With DFT (r2SCAN), we obtain for Hf3Os4Sn intermetallic (P4/mmm, no. 123) a magnetization M of 0.00 μB/atom.
With DFT (r2SCAN), we obtain for CaEu2Zn intermetallic (P4/mmm, no. 123) a ρ_calc of 4.93 g cm⁻³, an energy relative to competing phases of -5 meV/atom, a cohesion energy of 2.13 eV/atom and a Fermi-level density of states of 0.78 per eV per atom.